DFT results

ωB97M-V/SMD//B3LYP-D4 with no outer waters predicts that [Ru(C$_{4}$H$_{4}$O$_{6}$)(H$_{2}$O)$_{4}$]+ in aqueous media (octahedral, doublet, ligand bound by 1 alcohol O and 1 carboxyl O, protonated at alcohol O and carboxyl O; ligand, in any protonation state: L-tartrate) has a Wiberg bond order from Ru to the ligand's alcohol O of 0.75, a Ru–ligand Wiberg bond order (carboxyl O donor) of 0.42, a lowest Ru–OH2 Wiberg bond index of 0.28 and a highest Wiberg bond index (WBI) between Ru and a coordinated water molecule of 0.38.